GGA-PBEsol gives a 2D form of W$_2$NbS$_6$ a density of states within about 0.4 eV of the Fermi level of 0.343 states/eV per atom.
GFN1-xTB (tight binding) gives Al$_2$InP$_3$ (Imm2, no. 44) a volume of 23 Å³/atom.
r²SCAN+rVV10 predicts that the ordered Sn$_{0.5}$Si$_{0.5}$O$_2$(010) surface (P2$_1$2$_1$2, no. 18) (7.4 Å thin film) (remark: doubtful: it includes the strain energy of another functional's geometry) has a surface energy of 1.4 J/m2.
rVV10 predicts that a 2D form of SnPbO$_2$ (I-4m2, no. 119) (1-layer slab) has an electron affinity of 2.5 eV.